DFT results

According to r2SCAN meta-GGA, Ga2SiS (I-42d) has a density ρ of 3.85 g cm⁻³, a ΔE vs. competing phases of 51 meV atom⁻¹ and a crystal binding energy relative to isolated atoms of 3.66 eV/atom.
According to ensemble Monte Carlo (on r2SCAN's valleys corrected by HSE06, with an input set by hand), MgHgGe2P4 (I-4) (bands: hse06, direction: fastest, kelvin: 300, field: 100, length: 50, height: 0.28) (remark: with an input chosen by hand) has a maximum of the electron velocity–field curve of 1.76 10⁷ cm/s, an electric field to reach 90% of the maximum electron drift velocity of 10 kV/cm, an electron drift velocity reduction from E<sub>peak</sub> to 2E_peak of 17 %, an electron drift velocity v<sub>d</sub> at E = 100 kV/cm of 0.84 10⁷ cm/s, a mean electron energy ⟨E⟩ (F = 100 kV/cm) of 0.566 eV and an electron ⟨v⟩ over the first 50 nm travelled at F = 100 kV/cm of 3.97 10⁷ cm/s.
At the r2SCAN meta-GGA level, the (11-20) surface of Ba<sub>3</sub>Ga<sub>3</sub>NbSi<sub>2</sub>O<sub>14</sub> (BNGS) (#150) (remark: may be polar) shows a surface energy γ of 1.34 J/m².
At the r2SCAN meta-GGA level, the (011) surface of YHf<sub>2</sub>N<sub>2</sub> (yttrium hafnium nitride) (#71) shows a surface energy γ of 1.98 J/m².
At the Boltzmann equation in r2SCAN, with Hg's mass set to 112.4 level, HgCd2S3 (Cc) (temperature: 300, mass of: Hg, mass: 112.4) shows an average lattice thermal conductivity at 300 K (BTE, r2SCAN) with the atomic mass of one element changed of 1.93 W/mK, a phonon thermal conductivity κ<sub>ph</sub> in the highest-κ direction at 300 K, from the Boltzmann equation with r2SCAN and a modified mass for one element of 2.02 W/mK, a lattice thermal conductivity along the least conductive direction at 300 K (BTE, r2SCAN, one element's atomic mass modified) of 1.87 W/mK, a lattice thermal conductivity anisotropy κ<sub>max</sub>/κ<sub>min</sub> at 300 K with one element's mass changed (BTE, r2SCAN) of 1.08, a direction-averaged κ<sub>L</sub> at 300 K without isotope scattering (r2SCAN phonon BTE, modified atomic mass for one element) of 1.95 W/mK and a r²SCAN BTE mode-averaged phonon linewidth normalized by frequency at 300 K with mass substitution on one element of 2.69 %.
At the r2SCAN meta-GGA level, CrMnB<sub>3</sub> (chromium manganese boride) (#63) shows a B<sub>0</sub> of 233 GPa.
According to r2SCAN meta-GGA, Ba<sub>2</sub>Ir<sub>3</sub>O<sub>8</sub> (barium iridium oxide) (#12) has an enthalpy of formation of -1.58 eV/atom.
According to r2SCAN meta-GGA, intermetallic HgCd<sub>4</sub> (#139) has a density ρ of 9.60 g cm⁻³, a ΔE vs. competing phases of 5 meV atom⁻¹, a crystal binding energy relative to isolated atoms of 0.95 eV/atom and a D(E<sub>F</sub>) of 0.29 per eV per atom.